First-principles data

crystal & symmetry & method & result \\
\hline
Ti$_{2}$TaW$_{5}$ & C2/m, no. 12 & DFT (r2SCAN) & density of states within about 0.4 eV of the Fermi level 0.860 states/eV per atom; shear modulus (Hill average) 74.19 GPa; Young's modulus (Hill average) 201.9 GPa; highest zone-centre vibration of the computed cell 295.7 cm⁻¹; energy of mixing from TiW3 and TiTa3 in the Immm structure 8.851 meV/atom; Poisson's ratio (Hill average) 0.361 \\
LiO$_{3}$ & Imm2, no. 44 & hybrid DFT (HSE06) & density of states within about 0.4 eV of the Fermi level 0.133 states/eV per atom \\